Computed values

Within r2SCAN with hybrid band edges, amorphous Hf0.6Y0.4O1.8 on GaN (remark: a learned potential made the glass; this method failed a lab check: barrier for electrons) is found to have an electron injection barrier of 1.65 eV.

Within r2SCAN+rVV10 with HSE06 band edges, Fm-3m NaH(100)/P4/nmm BaHCl(001) is found to have an Ev(NaH) - Ev(BaHCl) of 0.826 eV and an Ec(NaH) - Ec(BaHCl) of 1.29 eV.

Within DFT-r2SCAN, Y5ZrN6 (C2/m) is found to have an E_compound − E_competing phases of -6 meV/atom.

P-6m2 WN(0001) with an I4_1/amd Sn(101) overlayer was studied in r2SCAN+rVV10, where its work per unit area to separate the interface into two free surfaces equals 3.32 J/m2, its minimum interfacial distance equals 2.81 Å and its ΔΦ (Sn relative to WN) equals -0.813 eV.

Fm-3m MgS(100) with a P2_1/m PbTi3O7(100) overlayer was studied in r2SCAN+rVV10, where its work per unit area to separate the interface into two free surfaces equals 0.521 J/m2, its minimum interfacial distance equals 2.00 Å and its interface dipole potential equals -1.08 eV.

In2Se3-tet on WSi2N4 was studied in HSE06 with r2SCAN's spin-orbit shift, where its calculated band gap Eg of WSi2N4 equals 2.73 eV and its calculated band gap Eg of In2Se3-tet equals 1.50 eV.

Within r2SCAN+rVV10 with HSE06 band edges, F-43m AlP(111)A/Fm-3m CaF2(111), fit 2 is found to have an Ev(AlP) - Ev(CaF2) of 5.88 eV and an Ec(AlP) - Ec(CaF2) of -1.34 eV.

Within r2SCAN+rVV10, P6_3/mmc MoTe2(0001) with a Pnma BaCl2(001) overlayer is found to have a work per unit area to separate the interface into two free surfaces of 0.284 J/m2, a minimum interfacial distance of 3.54 Å and an interface dipole potential of 0.116 eV.

Within r2SCAN+rVV10 with HSE06 band edges, Fm-3m PbS(110) on I-42m Cu2HgSiTe4(110), fit 3 is found to have an Ev(PbS) - Ev(Cu2HgSiTe4) of 0.412 eV and an Ec(PbS) - Ec(Cu2HgSiTe4) of 0.162 eV.

a Zr5Si3/Ga2AsP(001) Schottky junction was studied in r2SCAN with HSE06 band edges (remark: this method failed a lab check: a barrier's change between two contacts on one III–V crystal; this method failed a lab check: a barrier's change between two nitrides or other such compounds on Si or Ge), where its electron barrier height equals 0.901 eV and its hole barrier height equals 0.906 eV.

Within r2SCAN+rVV10, I4_1/a BaMoO4(112) with a Fm-3m Yb(100) overlayer, fit 2 is found to have a minimum interfacial distance of 2.15 Å and an interface dipole potential of -0.528 eV.

a Fm-3m TiN(100) contact to P2_1/c Ba3P14(011) was studied in r2SCAN+rVV10 with HSE06 band edges (remark: this method failed a lab check: a barrier's change between two metals on one substrate), where its electron barrier height equals 0.320 eV and its hole barrier height equals 2.12 eV.

Zn0.4375Cd0.5625Se/Hg0.5Cd0.3125Mg0.1875Se on Zn0.375Cd0.625Se(001) was studied in HSE06 + spin-orbit coupling, where its Ec(Hg0.5Cd0.3125Mg0.1875Se) - Ec(Zn0.4375Cd0.5625Se) equals -0.655 eV, its Ev(Zn0.4375Cd0.5625Se) - Ev(Hg0.5Cd0.3125Mg0.1875Se) equals -0.199 eV, its calculated band gap Eg of Zn0.4375Cd0.5625Se equals 1.67 eV and its calculated band gap Eg of Hg0.5Cd0.3125Mg0.1875Se equals 0.813 eV.

Within r2SCAN+rVV10, I-42d MgSiAs2(110) with a Fddd TiSi2(001) overlayer (remark: this method failed a lab check: work of separation) is found to have a work per unit area to separate the interface into two free surfaces of 1.42 J/m2.

Cc BiScO3(010) with a R32 Ni3S2(01-12) overlayer was studied in r2SCAN+rVV10 (remark: this method failed a lab check: work of separation), where its work per unit area to separate the interface into two free surfaces equals 0.958 J/m2.

Within r2SCAN+rVV10, Fm-3m Au(110) with a P-3m1 Zr5Te6(10-11) overlayer is found to have a work per unit area to separate the interface into two free surfaces of 1.57 J/m2, a minimum interfacial distance of 2.74 Å and a ΔΦ (Zr5Te6 relative to Au) of -0.977 eV.

Within HSE06 + spin-orbit coupling, CdS0.8125Te0.1875/GaSb on GaSb(110) (remark: this method failed a lab check: barrier for electrons) is found to have an Ec(GaSb) - Ec(CdS0.8125Te0.1875) of 0.634 eV.

Within r2SCAN+rVV10, P4_2/mnm TiO2(100) with an I-42d AgAlTe2(110) overlayer is found to have a work per unit area to separate the interface into two free surfaces of 0.668 J/m2, a minimum interfacial distance of 1.79 Å and an interface dipole potential of -0.0511 eV.

P-3m1 MgBe2N2(0001)/P-3m1 PtS2(0001) was studied in r2SCAN+rVV10 with HSE06 band edges, where its Ev(MgBe2N2) - Ev(PtS2) equals -0.112 eV and its Ec(MgBe2N2) - Ec(PtS2) equals 4.11 eV.

Within r2SCAN+rVV10, R-3c AlF3(01-12) with a R-3c Al2O3(01-12) overlayer is found to have a work per unit area to separate the interface into two free surfaces of 1.54 J/m2, a minimum interfacial distance of 1.72 Å and an interface dipole potential of -3.13 eV.

Within r2SCAN+rVV10 with HSE06 band edges, an Im-3m Fe(110) contact to P-4m2 AlGaAs2(112) [zincblende (110)], fit 2 (remark: this method failed a lab check: a barrier's change between two metals on one substrate) is found to have an electron barrier height of 0.743 eV and a hole barrier height of 1.01 eV.

R-3 MgTiO3(0001) with a P4_12_12 SiO2(101) overlayer was studied in r2SCAN+rVV10, where its work per unit area to separate the interface into two free surfaces equals 0.866 J/m2, its minimum interfacial distance equals 1.89 Å and its interface dipole potential equals 1.36 eV.

Pnnm RuSb2(110) on Fd-3m Ge(110) was studied in r2SCAN+rVV10, where its work per unit area to separate the interface into two free surfaces equals 1.46 J/m2, its minimum interfacial distance equals 2.56 Å and its interface dipole potential equals -0.229 eV.

Within r2SCAN+rVV10, Au(111) on LaOBr(001) (matlockite structure) (remark: this method failed a lab check: a work of adhesion's change between two substrates) is found to have a reversible work per unit area to separate the interface into two free surfaces of 0.380 J/m2, an adhesion energy Wad (capped at twice the metal's surface energy) of 0.383 J/m2 and a wetting angle of 133 degrees.